Hf2TiSnO8 (Immm); r²SCAN (remark: doubtful: it includes the strain energy of another functional's geometry); ΔE_mix vs. Cmmm HfTiO₄ and Cmmm HfSnO₄: 15.19 meV/atom